At the r2SCAN level, Na3YP6O18 in P312 shows a formation energy per atom of -2.53 eV/atom.
At the r2SCAN level, CaS2O7 in C2 shows a formation energy per atom of -1.92 eV/atom.